First-principles data

formula	space group	system	functional	remark	electron band mass [m_0]
monoclinic tantalum niobium vanadium oxide TaNb$_2$VO$_{10}$	Pm, No. 6	uniaxial [010] strain of -1%	PBEsol+U	doubtful: the differences between the cells may be largely numerical noise or rounding	1.46